r2SCAN+rVV10 gives a surface Pt atom (bonded to H and 9 Pt; level with the adsorbate-free surface's top heavy atom; one of 3 alike) beside the adsorbed product of the step GeH4 → GeH3* + H* on uncovered (111) face of platinum (adsorbate coverage of 0.94 per nm²) (remark: the program warned about the relaxation's electronic state; the product may have lower forms) a bond length Pt-H of 1.85 Å, a shortest bond length Pt-Pt of 2.74 Å and a longest bond length Pt-Pt of 2.85 Å.